C at the (11-23)[1-100] symmetric tilt grain boundary of hcp Ru, solute on the Ru site 1.8 Å away from the interface plane, boundary area of 0.83 nm² per solute atom
functional: r2SCAN meta-GGA
remark: this method missed its lab check
solute segregation energy, referenced to an interstitial site in bulk Ru (negative values favour segregation): 0.50 eV